Computed values

orthoenstatite-type magnesium metagermanate, ε_biax = -1.5% in the (001) plane; DFT-PBEsol; energy relative to the unstrained cell 3.380 meV/atom; mean in-plane stress, positive in tension -3.203 GPa
Ag4Cd2GeS8Si in Pm, #6, ε_biax = -2% in the (001) plane; DFT-r2SCAN; energy relative to the unstrained cell 3.974 meV/atom; mean in-plane stress, positive in tension -1.343 GPa
Cd4SeTe3 in P-43m, #215, ε_biax = +1.6% in the (001) plane; bond-order (force field); energy relative to the unstrained cell 2.749 meV/atom; mean in-plane stress, positive in tension 0.848 GPa
antiperovskite Ca3SnO in Pm-3m, -0.75% biaxial strain in the (110) plane; DFT-PBEsol; energy relative to the unstrained cell 1.263 meV/atom; mean in-plane stress, positive in tension -1.104 GPa